Simulation summary

## RuCl4* on Al/Ru-terminated RuAl(110)
r2SCAN+rVV10//rev-vdW-DF2 results
remark: the same calculation in rev-vdW-DF2 missed its lab check; may be bound too weakly, as this method favours another spin; the slab's lower magnetic state isn't used
adsorption energy (negative if bound): -6.32 eV
formation energy (against Ru(s), HCl(g) and H2(g)): -4.46 eV

## non-crystalline In–Ga–Zn oxide with [In]:[Ga]:[Zn] = 1:2:1, O atom (bonded to 2 In, 1 Ga and 1 Zn; 3.12 Å from the defect) at an O vacancy holding one H (charge +1; as H on metal; the missing O was bonded to 2 Ga and 1 Zn; nearest metals Ga at 1.7 Å, Zn at 2.2 Å, Ga at 2.9 Å, Ga at 3.0 Å and Zn at 3.3 Å)
HSE06 on r2SCAN geometries results
remark: such values missed their lab check; a learned potential made the glass; includes a lasting rearrangement of the glass
quadrupole coupling C_Q of ¹⁷O: 4.95 MHz